Computed values

DFT-r2SCAN gives Ca₂Ir₃Ga (R3̄m) a bulk modulus of 149 GPa.

r²SCAN+rVV10 shifted to the HSE06 gap gives KZn₂Br₅ (P2₁/m) an onset of direct absorption at 1 per μm of 4.64 eV, a calculated onset above band gap of 0.27 eV, an onset of direct absorption at 10 per μm of 5.43 eV, a direct absorption at 589 nm of 0.00 per μm and an efficiency of an ideal solar cell 0.5 μm thick by direct absorption of 0.0 %.

r²SCAN+U gives CuGa2O4 (P4122) a largest spin moment within a sphere of 0.72 μB and a best other order less best altermagnet of -12 meV per magnetic atom.

DFT-r2SCAN predicts that Hf₂Ti₃Ni₂ (C2/m) has an elastic constant (C46) of -11.9 GPa.

r²SCAN shifted to the HSE06 gap predicts that GaSnF₅ (C2/c) has a refractive index at 589 nm (along b) of 1.66, a refractive index at 589 nm (perpendicular to the bc plane) of 1.70 and a refractive index at 589 nm (along c) of 1.75.

DFT-r2SCAN gives Sr₃Cu₂Ge₃ (Cmcm) an absorption of a small sphere in water (400 to 700 nm) of 20 μm²/μm³ and an absorption of a small sphere in water (700 to 1350 nm) of 7.9 μm²/μm³.

r²SCAN+rVV10 predicts that C₁₄H₂₈Co₃N₆O₂₀P₄ (P1̄) has an elastic constant (C11) of 94.6 GPa, an elastic constant (C12) of 19.1 GPa, an elastic constant (C13) of 23.0 GPa, an elastic constant (C22) of 74.3 GPa, an elastic constant (C23) of 10.0 GPa and an elastic constant (C33) of 44.6 GPa.

DFT-r2SCAN predicts that Ca2GaAl3 (R-3m) has a width of hyperbolic range of 0.00 eV and a mean interband ε2 from 800 to 2500 nm of 33.

r²SCAN+rVV10 gives KTlPuCl₆ (P3̄1c) a sizes of spin moments (with spin-orbit coupling, Pu) of 3.67 μB and a net spin moment (with spin-orbit coupling) of 3.85 μB per formula unit.

DFT-r2SCAN gives CeCo2GeN (Cmcm) a volume of 13.8 Å³ per atom.

DFT-r2SCAN gives La₂Y₅Sc₂ (P1̄) an elastic constant (C11) of 64.8 GPa, an elastic constant (C12) of 15.1 GPa, an elastic constant (C13) of 19.6 GPa, an elastic constant (C22) of 71.1 GPa, an elastic constant (C23) of 18.4 GPa and an elastic constant (C33) of 72.2 GPa.

DFT-r2SCAN gives Zr₈Ga₄CN₃ (P3̄m1) an interband ε2 (3 eV) of 13 and an interband ε2 (5 eV) of 7.3.